GeSi3 [C2/m]
functional: HSE06
E_f: 0.0 eV per atom

InB4N4P [#160]
functional: PBEsol
E_f: -0.3 eV per atom

Ni2PtMo [#119]
functional: LDA
remark: doubtful: it includes the strain energy of another functional's geometry
E_f: -0.2 eV per atom

Cu4SrP2 [#166]
functional: r2SCAN+SOC
E_f: -0.5 eV per atom

Nb2PtS4Se2 [P3m1]
functional: r2SCAN+rVV10
E_f: -0.9 eV per atom

LuY3O6 [#156]
functional: r2SCAN
E_f: -3.8 eV per atom

TlAgNa2Br6 [#146]
functional: PBEsol
E_f: -1.0 eV per atom

ZnLa2O4 [#139]
functional: LDA
remark: doubtful: it includes the strain energy of another functional's geometry
E_f: -3.1 eV per atom

Al2In4P3Sb3 [#156]
functional: r2SCAN+D3(BJ)
remark: doubtful: it includes the strain energy of another functional's geometry
E_f: -0.3 eV per atom

CdAgPO4 [#82]
functional: r2SCAN
E_f: -1.7 eV per atom

MoCoTi [#74]
functional: MS-B86bl
E_f: -0.1 eV per atom

RbK2H2F [I4/mmm]
functional: HSE06
E_f: -1.1 eV per atom

Al2NP [#26]
functional: r2SCAN
E_f: -1.0 eV per atom

Zn4Au3AgZr4 [#44]
functional: SevenNet-0 (machine-learned potential)
E_f: -0.4 eV per atom

NaPSe2 [#166]
functional: r2SCAN
E_f: -0.4 eV per atom

Ga2MgS4 [#111]
functional: PBEsol+D3(BJ)-ATM
E_f: -1.0 eV per atom